DFT results

AM05 run on CsLi2As in R-3m finished: hole conductivity effective mass (directional harmonic mean) = 0.358 m0
PBEsol run on rhombohedral Ba3Ta2O8 in R-3m (remark: doubtful) finished: hole conductivity effective mass (directional harmonic mean) = 3.454 m0
r2SCAN run on monoclinic BaAsH in P2_1/m finished: hole conductivity effective mass (directional harmonic mean) = 0.323 m0
r2SCAN run on cubic Fr2RbBiF6 in Fm-3m finished: hole conductivity effective mass (directional harmonic mean) = 1.692 m0